Calculated properties

Within r²SCAN+rVV10, HNMe2 adsorbed on Si0.5Ge0.5(100), with OH on each dimer's Si and H on its Ge, on alternate sides of the row (molecularly adsorbed at 0.82 per nm²) (remark: one random arrangement of the alloy) is found to have a shortest H-bond distance r(H···N), surface O-H donor of 1.59 angstrom and a largest C-N bond length change upon adsorption of 0.011 angstrom.
SiMe2(NMe2)2 adsorbed on β-Si3N4(0001) with 6.0 OH and 6.0 NH per nm² (coverage 0.67 per nm², intact) was studied in r²SCAN+rVV10 (remark: the surface is metastable, as it has a lower form), where its shortest H-bond distance r(H···N), surface O-H donor equals 1.51 angstrom, its largest Si-N bond length change upon adsorption equals 0.066 angstrom, its largest C-N bond length change upon adsorption equals 0.022 angstrom and its largest Si-C bond length change upon adsorption equals -0.011 angstrom.
MeOH adsorbed on GaN(0001), with NH2 on three in four of the top Ga atoms and NH3 on the rest (molecularly adsorbed at 0.95 per nm²) was studied in r²SCAN+rVV10 (remark: the slab has an unscreened polarization field), where its minimum H-bond length, adsorbate O-H···N (H···acceptor distance) equals 1.85 angstrom, its largest O-H bond length change upon adsorption equals 0.025 angstrom, its largest C-H bond length change upon adsorption equals 0.003 angstrom and its largest C-O bond length change upon adsorption equals -0.003 angstrom.
Within r²SCAN+rVV10, HfCp(NMe2)3 adsorbed on amorphous SiO2 with 4.1 OH per nm² (molecularly adsorbed at 0.69 per nm²) (remark: one small patch, and a learned potential made the glass; the surface is metastable, as it has a lower form; at best metastable, as a reacted form is lower in r2SCAN+rVV10) is found to have a shortest H-bond distance r(H···N), surface O-H donor of 1.63 angstrom, a largest Hf-N bond length change upon adsorption of 0.063 angstrom, a largest Hf-C bond length change upon adsorption of -0.057 angstrom and a largest C-N bond length change upon adsorption of 0.019 angstrom.
benzotriazole adsorbed on TiN(111), with a full layer of NH in the places of the next N (molecularly adsorbed at 1.08 per nm²) was studied in r²SCAN+rVV10 (remark: an idealized termination), where its H-bond distance (shortest), adsorbate N-H donor, H···N acceptor equals 2.17 angstrom and its largest N-H bond length change upon adsorption equals 0.018 angstrom.
Within r²SCAN+rVV10, H2O on NH2/H-terminated AlN(10-10), one NH2 per top Al and one H per top N (molecularly adsorbed at 1.08 per nm²) is found to have a minimum H-bond length, adsorbate O-H···N (H···acceptor distance) of 1.99 angstrom and a largest O-H bond length change upon adsorption of 0.023 angstrom.
Within r²SCAN+rVV10, benzaldehyde adsorbed on amorphous Si2N2O with 1.7 NH2, 3.4 OH and 3.4 NH per nm² (molecularly adsorbed at 0.85 per nm²) (remark: one small patch, and a learned potential made the glass; the surface is metastable, as it has a lower form) is found to have a minimum H-bond length, surface O-H···O (H···acceptor distance) of 1.89 angstrom, a largest change in d(C–C) from the free to the adsorbed molecule of -0.015 angstrom and a largest C-O bond length change upon adsorption of 0.012 angstrom.
Within r²SCAN+rVV10, trimethyl(pyrrolidino)silane adsorbed on Si(100)-(2×1), with one OH and one H on each dimer, and every OH on the same side of the row (molecularly adsorbed at 0.85 per nm²) is found to have a shortest H-bond distance r(H···N), surface O-H donor of 1.57 angstrom, a largest Si-N bond length change upon adsorption of 0.042 angstrom, a largest C-N bond length change upon adsorption of 0.018 angstrom and a largest Si-C bond length change upon adsorption of -0.014 angstrom.
SiMe3(OMe) adsorbed on hydroxylated α-Al2O3(0001), with 15.3 bridging OH per nm² (coverage 0.73 per nm², intact) was studied in r²SCAN+rVV10, where its minimum H-bond length, surface O-H···O (H···acceptor distance) equals 1.95 angstrom, its largest Si-O bond length change upon adsorption equals 0.016 angstrom, its largest C-O bond length change upon adsorption equals 0.016 angstrom and its largest Si-C bond length change upon adsorption equals -0.013 angstrom.
Within r²SCAN+rVV10, HF adsorbed on Ge(100)-(2×1), with one SH and one H on each dimer, and every SH on the same side of the row (coverage 0.78 per nm², intact) is found to have a minimum H-bond length, adsorbate F-H···S (H···acceptor distance) of 2.04 angstrom and a largest F-H bond length change upon adsorption of 0.042 angstrom.
RuO4 on hydroxylated anatase TiO2(001) with 4.7 terminal OH per nm² (molecularly adsorbed at 0.78 per nm²) was studied in r²SCAN+rVV10 (remark: the real surface's reconstruction is left out), where its minimum H-bond length, surface O-H···O (H···acceptor distance) equals 1.98 angstrom and its largest Ru-O bond length change upon adsorption equals 0.009 angstrom.
Within r²SCAN+rVV10, acetic acid adsorbed on a free monolayer of MoS2, with one top S in 16 missing (molecularly adsorbed at 0.72 per nm²) is found to have a minimum H-bond length, adsorbate O-H···S (H···acceptor distance) of 2.61 angstrom, a largest C-O bond length change upon adsorption of -0.009 angstrom, a largest O-H bond length change upon adsorption of 0.004 angstrom and a largest C-H bond length change upon adsorption of 0.001 angstrom.